Relaxed structures from a DFT study of Si on C's site near the interface of nitrided SiO2 on the polar faces of 4H-SiC

They can include metastable forms and reference structures, such as a clean host or a free molecule. Learned potentials proposed many of the starting structures, and made any amorphous part.

A periodic cell (C82H3N13O62Si123, charge -1, net moment 1 μB), relaxed in r2SCAN:
283
Lattice="11.0972 0 0 -0.4268 11.089 0 -0.4669 -0.38 26.8402" pbc="T T T"
Si 5.063 7.967 0.232
C 8.035 0.755 0.553
N 5.445 9.685 0.641
C 2.059 2.098 0.713
C 0.249 7.993 0.698
C 10.173 2.991 0.804
N 5.045 1.459 0.917
N 4.184 4.358 0.93
C 1.228 5.12 0.91
N 8.43 8.853 0.892
N 2.492 10.303 0.945
N 10.586 11.017 0.916
N 7.183 3.618 1.008
N 9.227 5.88 1.021
Si 5.905 4.926 1.052
C 6.216 6.892 1.172
C 3.56 7.459 1.153
Si 7.146 10.062 1.21
Si 9.771 1.187 1.315
Si 10.099 9.337 1.325
Si 4.175 10.831 1.307
Si 1.615 0.369 1.376
Si 6.727 1.963 1.368
Si 3.791 2.675 1.351
Si 0.801 3.384 1.44
Si 8.805 4.174 1.448
Si 2.989 5.613 1.405
Si 2.082 8.588 1.356
Si -0.152 6.295 1.478
Si 8.036 7.17 1.45
Si 4.992 7.601 2.651
C 9.714 1.168 3.222
C 5.916 4.767 3.235
C 10.137 9.28 3.237
C 7.162 10.081 3.16
C 4.175 10.796 3.216
C 1.604 0.409 3.265
C 6.75 1.854 3.252
C 3.734 2.629 3.253
C 0.752 3.339 3.308
C 8.87 4.115 3.317
C 2.85 5.52 3.308
C -0.088 6.317 3.335
C 8.07 7.083 3.325
C 1.954 8.549 3.261
Si 8.86 10.531 3.84
Si 6.305 0.163 3.871
Si 3.315 0.919 3.873
Si 0.319 1.629 3.891
Si 8.434 2.383 3.89
Si 5.476 3.103 3.862
Si 2.448 3.83 3.915
Si 10.573 4.587 3.93
Si 7.557 5.337 3.901
Si 4.58 5.847 3.93
Si 1.624 6.8 3.913
Si 9.744 7.563 3.934
Si 6.839 8.364 3.877
Si 3.655 9.116 3.861
Si 0.72 9.78 3.896
C 6.296 0.153 5.782
C 3.314 0.89 5.781
C 0.317 1.625 5.79
C 8.433 2.372 5.791
C 5.454 3.103 5.783
C 2.462 3.841 5.809
C 10.572 4.591 5.816
C 7.576 5.343 5.805
C 4.598 6.053 5.813
C 1.612 6.809 5.812
C 9.721 7.561 5.82
C 6.722 8.308 5.777
C 3.73 9.031 5.769
C 0.739 9.764 5.794
C 8.848 10.503 5.758
Si 1.602 0.394 6.4
Si 9.706 1.131 6.395
Si 6.725 1.878 6.408
Si 3.752 2.616 6.404
Si 0.753 3.352 6.414
Si 8.851 4.107 6.403
Si 5.877 4.826 6.421
Si 2.891 5.569 6.42
Si -0.102 6.323 6.42
Si 8.004 7.062 6.413
Si 5.011 7.789 6.382
Si 2.023 8.533 6.418
Si 10.133 9.283 6.42
Si 7.146 10.022 6.41
Si 4.163 10.752 6.408
C 1.602 0.384 8.287
C 9.704 1.121 8.282
C 6.723 1.876 8.31
C 3.75 2.616 8.294
C 0.75 3.352 8.303
C 8.843 4.105 8.286
C 5.866 4.831 8.318
C 2.89 5.574 8.305
C -0.116 6.324 8.301
C 7.996 7.061 8.316
C 5.007 7.79 8.296
C 2.022 8.528 8.324
C 10.133 9.28 8.318
C 7.142 10.011 8.309
C 4.156 10.743 8.312
Si -0.101 -0.087 8.937
Si 8.001 0.645 8.936
Si 5.014 1.381 8.938
Si 2.051 2.096 8.891
Si 10.106 2.854 8.872
Si 7.147 3.606 8.938
Si 4.16 4.339 8.947
Si 1.177 5.109 8.898
Si 9.281 5.819 8.934
Si 6.285 6.56 8.937
Si 3.304 7.293 8.95
Si 8.426 8.787 8.941
Si 5.433 9.505 8.939
Si 0.306 8.039 8.953
Si 2.445 10.252 8.952
C 10.095 2.85 10.728
C -0.099 -0.082 10.848
C 7.999 0.646 10.839
C 5.004 1.377 10.84
C 2.055 2.083 10.758
C 7.149 3.609 10.839
C 1.174 5.119 10.764
C 9.28 5.814 10.842
C 6.284 6.557 10.842
C 8.425 8.792 10.84
C 5.425 9.494 10.848
C 4.157 4.34 10.861
C 3.291 7.284 10.865
C 0.29 8.032 10.867
C 2.434 10.242 10.869
Si 0.741 3.347 11.161
Si 9.718 1.157 11.445
Si 6.711 1.885 11.446
Si 8.874 4.077 11.448
Si 7.998 7.06 11.44
Si 1.599 0.407 11.504
Si 3.715 2.612 11.464
Si 5.873 4.834 11.48
Si 2.855 5.553 11.49
Si -0.114 6.29 11.493
Si 4.995 7.762 11.495
Si 1.996 8.508 11.489
Si 10.128 9.294 11.48
Si 7.13 10.01 11.456
Si 4.151 10.736 11.462
C 0.738 3.339 12.888
C 6.691 1.893 13.319
C 8.002 7.069 13.307
C 7.119 10.018 13.347
C 9.731 1.183 13.35
C 3.695 2.62 13.377
C 8.904 4.063 13.378
C 5.905 4.84 13.4
C 2.829 5.513 13.432
C 4.974 7.73 13.424
C 1.974 8.495 13.378
C 10.119 9.324 13.396
C 4.144 10.718 13.356
C 1.597 0.426 13.499
C -0.128 6.265 13.451
Si 6.264 0.165 13.946
Si 0.365 1.85 13.911
Si 8.411 2.368 13.943
Si 2.22 3.747 13.898
Si -0.37 4.396 13.915
Si 7.658 5.345 13.932
Si 3.689 8.989 13.938
Si 3.338 0.894 14.002
Si 5.428 3.134 13.995
Si 9.677 7.597 13.967
Si 6.703 8.274 13.977
Si 8.811 10.564 13.957
Si 4.552 5.968 14.064
Si 1.567 6.74 14.081
Si 0.726 9.752 14.078
C 0.745 3.314 15.21
H 6.712 8.271 15.459
O 3.636 0.964 15.627
O 8.388 2.195 15.586
O 7.908 5.487 15.552
O 3.49 8.936 15.564
O 8.561 10.745 15.597
N 6.307 0.404 15.691
O 4.533 5.665 15.706
N 9.485 7.809 15.681
N 5.378 3.098 15.761
N 0.746 9.431 15.829
N 1.617 6.793 15.862
Si 7.923 0.755 16.209
Si 5.058 1.452 16.284
H 0.732 3.288 16.3
Si 2.136 8.427 16.301
Si 8.944 6.358 16.442
Si 5 4.483 16.744
O 10.309 5.464 16.683
Si -0.621 8.798 16.707
Si 0.574 6.256 17.16
O 6.097 5.182 17.725
O 0.009 7.685 17.721
O 7.898 0.861 17.792
O 8.175 6.806 17.766
O 2.602 8.372 17.828
O 9.804 9.726 17.848
O 4.89 1.468 17.893
O 3.92 3.893 17.85
Si 6.826 6.371 18.538
O 1.084 5.638 18.589
Si 3.986 2.53 18.745
O 5.888 7.68 18.722
O 0.21 0.7 18.936
O 2.49 1.961 18.958
Si 7.578 0.348 19.285
O 5.957 10.334 19.314
O 1.994 10.392 19.295
Si 9.985 10.469 19.27
Si 2.419 8.832 19.353
Si 1.697 0.724 19.592
Si 5.475 8.843 19.778
O 8.51 10.752 19.785
O 7.365 5.845 19.957
Si 0.596 6.371 19.997
O 3.883 8.786 20.036
O 10.047 6.211 20.125
O 1.355 7.831 20.064
O 7.364 1.67 20.178
O 4.655 2.658 20.194
O -0.402 9.813 20.611
O 8.803 3.858 20.808
Si 8.722 5.489 20.766
O 1.494 0.801 21.21
O 6.197 8.492 21.175
O 1.116 5.631 21.324
Si 7.844 2.672 21.368
Si 5.047 2.442 21.745
Si 0.229 10.652 21.882
O 6.442 3.26 21.975
O 5.366 0.91 22.209
O 7.61 10.467 22.175
O 8.459 5.971 22.274
O 8.655 1.859 22.51
Si 6.682 9.206 22.529
O 3.772 2.873 22.61
O 10.546 0.086 22.794
Si 1.274 5.761 22.927
O 1.245 9.849 22.857
Si 8.988 0.36 23.032
O 2.49 6.825 23.232
O 1.627 4.246 23.357
O 7.535 8.172 23.382
O 5.429 9.716 23.409
Si 5.298 0.128 23.637
Si 7.721 6.589 23.555
O -0.083 6.247 23.682
Si 2.985 3.552 23.842
O 6.266 5.927 23.813
O 3.765 -0.023 24.053
O 4.005 4.696 24.311
Si 2.008 10.186 24.266
O 8.636 0.043 24.591
O 6.164 0.887 24.796
O 8.644 6.425 24.838
Si 2.667 7.193 24.817
Si 5.188 5.54 24.934
O 2.58 2.473 24.968
O 2.419 8.792 24.977
Si 10.203 6.086 25.095
O 1.507 0.045 25.189
O -0.074 2.085 25.21
O 8.305 2.417 25.339
O 10.119 4.483 25.436
O 4.41 7.077 25.362
Si 7.63 0.922 25.537
Si 1.408 1.599 25.685
O 1.942 6.16 25.703
Si 9.778 2.943 25.825
O -0.426 7.276 26.131
O 5.765 4.809 26.191
H 0.817 4.75 26.664

A periodic cell (C82H3N13O62Si123, charge -2), relaxed in r2SCAN:
283
Lattice="11.0972 0 0 -0.4268 11.089 0 -0.4669 -0.38 26.8402" pbc="T T T"
Si 5.05 7.943 0.276
C 8.035 0.754 0.559
C 2.062 2.097 0.717
C 0.246 7.994 0.7
N 5.441 9.678 0.653
C 10.178 2.989 0.807
N 5.046 1.459 0.922
N 4.182 4.357 0.938
C 1.234 5.121 0.915
N 8.429 8.853 0.891
N 2.489 10.304 0.947
N 10.586 11.016 0.919
N 7.188 3.619 1.007
Si 5.906 4.93 1.028
N 9.238 5.87 1.016
C 6.234 6.864 1.137
C 3.522 7.443 1.114
Si 7.142 10.053 1.224
Si 9.774 1.185 1.321
Si 10.093 9.334 1.33
Si 4.173 10.826 1.323
Si 1.617 0.366 1.382
Si 6.726 1.966 1.374
Si 3.795 2.678 1.359
Si 0.806 3.388 1.443
Si 8.81 4.174 1.45
Si 2.995 5.622 1.418
Si 8.032 7.159 1.438
Si 2.08 8.579 1.353
Si -0.149 6.293 1.479
Si 5.008 7.662 2.725
C 9.718 1.172 3.227
C 5.918 4.771 3.245
C 10.131 9.287 3.242
C 7.169 10.083 3.167
C 4.165 10.802 3.227
C 1.602 0.415 3.27
C 6.749 1.854 3.258
C 3.734 2.635 3.261
C 0.757 3.344 3.312
C 8.874 4.114 3.32
C 2.859 5.527 3.318
C -0.078 6.316 3.338
C 8.1 7.075 3.316
C 1.925 8.558 3.256
Si 8.853 10.532 3.838
Si 6.301 0.154 3.868
Si 3.318 0.92 3.873
Si 0.321 1.634 3.891
Si 8.435 2.384 3.889
Si 5.478 3.11 3.862
Si 2.454 3.84 3.915
Si 10.576 4.591 3.928
Si 7.56 5.344 3.893
Si 4.593 5.873 3.927
Si 1.631 6.81 3.909
Si 9.751 7.563 3.925
Si 6.839 8.331 3.868
Si 3.643 9.087 3.851
Si 0.714 9.782 3.89
C 6.297 0.152 5.787
C 3.313 0.896 5.786
C 0.318 1.63 5.794
C 8.434 2.375 5.795
C 5.456 3.105 5.789
C 2.464 3.846 5.815
C 10.575 4.594 5.82
C 7.581 5.348 5.807
C 4.601 6.059 5.819
C 1.616 6.815 5.815
C 9.725 7.564 5.82
C 6.734 8.31 5.793
C 3.724 9.037 5.783
C 0.739 9.769 5.796
C 8.85 10.508 5.762
Si 1.604 0.396 6.396
Si 9.707 1.134 6.393
Si 6.725 1.878 6.405
Si 3.754 2.62 6.402
Si 0.756 3.356 6.412
Si 8.852 4.112 6.399
Si 5.88 4.833 6.415
Si 2.896 5.577 6.416
Si -0.098 6.329 6.415
Si 8.008 7.07 6.412
Si 5.016 7.799 6.375
Si 2.026 8.541 6.417
Si 10.134 9.286 6.414
Si 7.149 10.02 6.408
Si 4.16 10.751 6.405
C 1.603 0.388 8.29
C 9.706 1.125 8.286
C 6.725 1.879 8.314
C 3.751 2.62 8.299
C 0.751 3.356 8.307
C 8.845 4.107 8.289
C 5.869 4.835 8.321
C 2.892 5.578 8.309
C -0.114 6.327 8.304
C 8 7.062 8.323
C 5.009 7.795 8.301
C 2.021 8.532 8.331
C 10.133 9.283 8.321
C 7.144 10.016 8.315
C 4.157 10.748 8.319
Si -0.1 -0.084 8.935
Si 8.002 0.648 8.935
Si 5.015 1.385 8.937
Si 2.052 2.1 8.89
Si 10.108 2.858 8.871
Si 7.149 3.61 8.935
Si 4.162 4.344 8.944
Si 1.18 5.113 8.897
Si 9.283 5.823 8.933
Si 6.287 6.564 8.935
Si 3.307 7.298 8.947
Si 8.427 8.79 8.94
Si 5.435 9.509 8.937
Si 0.307 8.042 8.951
Si 2.447 10.255 8.95
C 10.096 2.853 10.731
C 8.001 0.65 10.844
C 5.006 1.381 10.844
C 2.056 2.086 10.761
C 7.151 3.612 10.843
C 1.175 5.122 10.767
C 9.282 5.816 10.847
C 6.285 6.56 10.846
C 8.427 8.795 10.844
C -0.098 -0.079 10.851
C 4.158 4.344 10.864
C 3.292 7.287 10.869
C 0.291 8.035 10.871
C 5.426 9.498 10.852
C 2.435 10.246 10.873
Si 0.743 3.351 11.161
Si 9.719 1.161 11.444
Si 6.712 1.888 11.446
Si 8.875 4.08 11.447
Si 7.999 7.063 11.439
Si 1.6 0.411 11.502
Si 3.717 2.616 11.463
Si 5.874 4.837 11.479
Si 2.856 5.557 11.489
Si -0.113 6.294 11.491
Si 4.997 7.765 11.494
Si 1.997 8.511 11.488
Si 10.129 9.298 11.48
Si 7.132 10.013 11.455
Si 4.152 10.739 11.461
C 0.739 3.342 12.89
C 6.693 1.895 13.322
C 8.003 7.072 13.31
C 7.121 10.02 13.35
C 9.732 1.186 13.354
C 3.696 2.623 13.38
C 8.905 4.066 13.382
C 5.906 4.842 13.404
C 2.83 5.516 13.435
C 4.975 7.732 13.428
C 1.975 8.498 13.381
C 10.121 9.327 13.399
C 4.145 10.72 13.359
C 1.597 0.429 13.502
C -0.127 6.268 13.455
Si 6.264 0.168 13.945
Si 0.366 1.853 13.911
Si 8.412 2.371 13.945
Si 2.221 3.75 13.898
Si -0.369 4.399 13.915
Si 7.659 5.347 13.933
Si 3.69 8.992 13.939
Si 3.339 0.896 14.001
Si 5.429 3.136 13.996
Si 9.678 7.6 13.967
Si 6.704 8.277 13.978
Si 8.812 10.567 13.957
Si 4.553 5.97 14.066
Si 1.568 6.743 14.082
Si 0.727 9.755 14.078
C 0.746 3.318 15.212
H 6.715 8.274 15.46
O 3.635 0.966 15.629
O 8.388 2.196 15.59
O 7.908 5.491 15.555
O 3.491 8.938 15.567
O 8.561 10.747 15.6
N 6.307 0.404 15.692
O 4.531 5.664 15.71
N 9.486 7.813 15.682
N 5.379 3.098 15.764
N 0.747 9.435 15.832
N 1.617 6.795 15.865
Si 7.922 0.756 16.211
Si 5.058 1.451 16.283
H 0.734 3.292 16.302
Si 2.137 8.429 16.303
Si 8.942 6.364 16.442
Si 5 4.481 16.747
O 10.306 5.468 16.686
Si -0.62 8.802 16.708
Si 0.573 6.26 17.162
O 6.097 5.184 17.725
O 0.008 7.688 17.722
O 7.896 0.858 17.795
O 8.171 6.813 17.765
O 2.604 8.376 17.83
O 4.889 1.462 17.893
O 3.926 3.889 17.859
O 9.807 9.728 17.85
Si 6.826 6.372 18.541
O 1.082 5.64 18.589
O 5.885 7.679 18.729
Si 3.989 2.523 18.75
O 0.212 0.7 18.938
O 2.491 1.959 18.961
Si 7.578 0.345 19.289
O 5.958 10.331 19.318
O 1.996 10.393 19.299
Si 9.988 10.469 19.275
Si 2.418 8.831 19.358
Si 1.697 0.724 19.599
Si 5.476 8.841 19.789
O 8.511 10.75 19.785
O 7.365 5.84 19.955
Si 0.593 6.368 20.003
O 3.882 8.783 20.04
O 10.043 6.206 20.123
O 1.35 7.832 20.06
O 7.365 1.667 20.18
O 4.662 2.635 20.198
O -0.399 9.814 20.615
O 8.793 3.852 20.81
Si 8.719 5.485 20.773
O 1.492 0.801 21.214
O 6.202 8.491 21.182
O 1.117 5.628 21.32
Si 7.837 2.666 21.377
Si 5.04 2.413 21.755
Si 0.231 10.65 21.893
O 6.431 3.242 21.984
O 5.37 0.883 22.215
O 7.613 10.468 22.174
O 8.446 5.964 22.275
O 8.656 1.856 22.512
Si 6.697 9.199 22.539
O 3.749 2.822 22.602
O 10.544 0.085 22.796
Si 1.28 5.763 22.932
O 1.248 9.847 22.86
Si 8.987 0.358 23.042
O 2.493 6.842 23.194
O 1.623 4.231 23.318
O 7.571 8.173 23.376
O 5.446 9.7 23.423
O -0.102 6.244 23.648
Si 7.731 6.587 23.571
Si 5.305 0.108 23.652
Si 2.977 3.546 23.825
O 6.268 5.951 23.826
O 3.774 -0.058 24.064
O 4.017 4.696 24.223
Si 2.006 10.165 24.281
O 8.633 0.036 24.595
O 6.169 0.882 24.797
O 8.661 6.409 24.84
Si 2.657 7.162 24.802
Si 5.168 5.534 24.922
O 2.578 2.479 24.965
O 2.387 8.761 24.984
Si 10.23 6.08 25.092
O 1.513 0.045 25.187
O -0.071 2.073 25.211
O 8.315 2.41 25.337
O 10.139 4.474 25.425
O 4.37 7.043 25.355
Si 7.633 0.919 25.552
O 1.874 6.074 25.568
Si 1.414 1.599 25.693
Si 9.787 2.941 25.831
O 5.718 4.738 26.149
O -0.424 7.279 26.126
H 0.834 4.758 26.67

A periodic cell (C82H3N13O62Si123), relaxed in r2SCAN:
283
Lattice="11.0972 0 0 -0.4268 11.089 0 -0.4669 -0.38 26.8402" pbc="T T T"
Si 5.072 7.987 0.201
C 8.033 0.754 0.546
N 5.449 9.691 0.633
C 2.054 2.097 0.707
C 0.249 7.992 0.694
C 10.167 2.991 0.799
N 5.043 1.457 0.911
N 4.184 4.356 0.921
C 1.22 5.119 0.901
N 8.43 8.853 0.892
N 2.493 10.303 0.942
N 10.584 11.017 0.913
N 7.178 3.614 1.005
N 9.217 5.887 1.026
Si 5.903 4.915 1.058
C 6.208 6.907 1.183
C 3.577 7.469 1.16
Si 7.149 10.069 1.194
Si 9.767 1.188 1.308
Si 3.786 2.67 1.341
Si 2.083 8.594 1.349
Si 10.102 9.34 1.317
Si 4.176 10.835 1.29
Si 1.612 0.37 1.368
Si 6.726 1.959 1.361
Si 0.795 3.38 1.434
Si 8.801 4.172 1.444
Si 2.981 5.603 1.387
Si -0.157 6.295 1.474
Si 8.039 7.178 1.452
Si 4.981 7.531 2.59
C 9.711 1.165 3.216
C 6.751 1.855 3.245
C 3.735 2.624 3.245
C 5.914 4.761 3.226
C 10.146 9.272 3.232
C 7.158 10.082 3.153
C 4.188 10.793 3.205
C 1.606 0.403 3.259
C 0.747 3.335 3.302
C 8.866 4.117 3.312
C 2.84 5.511 3.296
C -0.099 6.318 3.331
C 8.036 7.091 3.329
C 1.989 8.538 3.262
Si 8.871 10.533 3.843
Si 6.311 0.175 3.875
Si 3.311 0.92 3.874
Si 0.317 1.626 3.89
Si 8.434 2.383 3.89
Si 5.474 3.095 3.862
Si 2.441 3.82 3.912
Si 10.569 4.583 3.93
Si 7.551 5.329 3.907
Si 4.567 5.819 3.933
Si 1.62 6.79 3.917
Si 9.738 7.564 3.942
Si 6.854 8.404 3.895
Si 3.658 9.158 3.881
Si 0.729 9.779 3.902
C 6.297 0.155 5.778
C 3.314 0.886 5.776
C 0.317 1.62 5.785
C 8.433 2.37 5.787
C 5.452 3.101 5.777
C 2.46 3.836 5.803
C 10.57 4.588 5.812
C 7.571 5.339 5.802
C 4.594 6.048 5.807
C 1.61 6.803 5.808
C 9.716 7.559 5.819
C 6.712 8.31 5.766
C 3.736 9.027 5.756
C 0.741 9.76 5.792
C 8.848 10.499 5.754
Si 1.601 0.391 6.404
Si 9.706 1.13 6.398
Si 6.726 1.881 6.412
Si 3.751 2.614 6.406
Si 0.751 3.348 6.416
Si 8.851 4.103 6.407
Si 5.875 4.821 6.427
Si 2.887 5.562 6.425
Si -0.105 6.317 6.424
Si 8.002 7.054 6.417
Si 5.008 7.78 6.391
Si 2.018 8.524 6.42
Si 10.132 9.28 6.426
Si 7.144 10.029 6.416
Si 4.168 10.756 6.414
C 1.601 0.381 8.284
C 9.704 1.118 8.279
C 6.722 1.874 8.307
C 3.748 2.613 8.29
C 0.748 3.349 8.298
C 8.842 4.103 8.283
C 5.864 4.828 8.316
C 2.889 5.57 8.302
C -0.118 6.322 8.299
C 7.992 7.06 8.311
C 5.005 7.787 8.291
C 2.024 8.526 8.318
C 10.132 9.278 8.315
C 7.141 10.008 8.304
C 4.155 10.739 8.308
Si -0.102 -0.088 8.941
Si 8 0.644 8.939
Si 5.013 1.38 8.94
Si 2.049 2.094 8.893
Si 10.106 2.852 8.874
Si 7.147 3.604 8.941
Si 1.175 5.105 8.901
Si 9.28 5.817 8.937
Si 6.284 6.556 8.941
Si 8.426 8.785 8.944
Si 5.433 9.503 8.942
Si 4.158 4.336 8.95
Si 3.302 7.288 8.953
Si 0.306 8.036 8.955
Si 2.444 10.25 8.954
C 10.094 2.848 10.726
C -0.1 -0.084 10.846
C 7.998 0.643 10.836
C 5.003 1.375 10.837
C 2.054 2.081 10.755
C 7.148 3.607 10.837
C 1.173 5.117 10.761
C 9.279 5.812 10.84
C 6.283 6.555 10.839
C 8.425 8.79 10.837
C 5.424 9.492 10.844
C 4.156 4.337 10.859
C 3.29 7.281 10.862
C 0.29 8.03 10.864
C 2.433 10.24 10.866
Si 0.74 3.345 11.163
Si 9.718 1.155 11.447
Si 6.71 1.883 11.448
Si 7.997 7.059 11.442
Si 1.599 0.406 11.507
Si 3.714 2.61 11.467
Si 8.873 4.075 11.451
Si 5.872 4.831 11.482
Si 2.853 5.55 11.493
Si -0.114 6.288 11.495
Si 4.994 7.76 11.497
Si 1.995 8.506 11.491
Si 10.128 9.293 11.483
Si 7.129 10.008 11.459
Si 4.15 10.734 11.464
C 0.737 3.338 12.888
C 9.731 1.181 13.349
C 6.691 1.891 13.318
C 8.001 7.068 13.306
C 7.118 10.016 13.346
C 3.694 2.618 13.375
C 8.904 4.061 13.376
C 5.905 4.838 13.398
C 2.828 5.512 13.43
C -0.128 6.264 13.45
C 4.973 7.729 13.421
C 1.973 8.493 13.376
C 10.118 9.322 13.393
C 4.144 10.717 13.354
C 1.597 0.424 13.497
Si 6.263 0.164 13.948
Si 0.365 1.848 13.912
Si 8.41 2.366 13.944
Si 2.219 3.745 13.899
Si -0.37 4.394 13.917
Si 7.658 5.343 13.933
Si 3.688 8.989 13.938
Si 3.338 0.893 14.004
Si 5.427 3.133 13.996
Si 9.676 7.596 13.968
Si 6.702 8.272 13.978
Si 8.81 10.562 13.957
Si 4.552 5.967 14.063
Si 1.568 6.74 14.083
Si 0.725 9.751 14.079
C 0.745 3.311 15.209
H 6.71 8.269 15.459
O 3.636 0.964 15.627
O 8.388 2.193 15.585
O 7.912 5.483 15.551
O 3.489 8.938 15.562
O 8.559 10.743 15.596
N 6.306 0.404 15.691
O 4.535 5.667 15.703
N 9.485 7.805 15.68
N 5.378 3.098 15.759
N 0.742 9.431 15.828
N 1.62 6.794 15.861
Si 7.922 0.754 16.211
Si 5.057 1.453 16.287
H 0.732 3.285 16.299
Si 2.136 8.43 16.303
Si 8.949 6.352 16.441
Si 5 4.485 16.742
O 10.317 5.46 16.677
Si -0.624 8.796 16.709
Si 0.579 6.255 17.16
O 6.099 5.181 17.721
O 0.011 7.684 17.721
O 7.898 0.859 17.794
O 3.916 3.898 17.844
O 8.186 6.794 17.769
O 2.601 8.382 17.829
O 9.793 9.72 17.848
O 4.891 1.474 17.896
Si 6.833 6.365 18.536
O 1.09 5.639 18.59
Si 3.988 2.541 18.745
O 5.904 7.681 18.719
O 0.228 0.688 18.923
O 2.498 1.966 18.974
Si 7.586 0.354 19.291
O 5.972 10.333 19.331
O 2.015 10.396 19.32
Si 9.99 10.469 19.265
Si 2.431 8.834 19.358
Si 1.706 0.725 19.597
Si 5.487 8.838 19.778
O 8.525 10.777 19.796
O 7.37 5.832 19.955
Si 0.603 6.375 19.994
O 3.895 8.775 20.035
O 10.056 6.216 20.127
O 1.367 7.83 20.07
O 7.369 1.682 20.179
O 4.663 2.689 20.192
O -0.398 9.806 20.605
O 8.822 3.867 20.836
Si 8.729 5.497 20.765
O 1.483 0.805 21.214
O 6.202 8.474 21.178
O 1.119 5.633 21.328
Si 7.855 2.677 21.372
Si 5.058 2.468 21.738
Si 0.226 10.646 21.875
O 6.457 3.272 21.982
O 5.359 0.932 22.202
O 7.601 10.456 22.18
O 8.466 6.012 22.267
O 8.658 1.851 22.513
Si 6.661 9.204 22.529
O 3.793 2.916 22.616
O 10.543 0.065 22.799
Si 1.27 5.756 22.925
O 1.247 9.845 22.853
Si 8.987 0.349 23.025
O 2.487 6.81 23.264
O 1.627 4.252 23.384
O 7.483 8.175 23.423
O 5.398 9.727 23.389
Si 7.709 6.595 23.548
Si 5.286 0.143 23.62
O -0.072 6.247 23.704
O 6.266 5.895 23.802
Si 2.99 3.555 23.851
O 3.753 0.008 24.047
Si 2.008 10.199 24.252
O 3.99 4.693 24.382
O 8.636 0.041 24.591
O 6.156 0.886 24.792
O 8.629 6.432 24.838
Si 2.676 7.216 24.828
Si 5.2 5.539 24.938
O 2.579 2.465 24.966
O 2.442 8.814 24.974
Si 10.182 6.086 25.093
O 1.499 0.039 25.191
O -0.08 2.088 25.207
O 8.293 2.419 25.339
O 10.102 4.486 25.443
O 4.44 7.098 25.36
Si 7.623 0.92 25.52
Si 1.402 1.595 25.674
Si 9.768 2.942 25.816
O 1.997 6.226 25.801
O -0.421 7.267 26.132
O 5.795 4.856 26.219
H 0.799 4.746 26.655
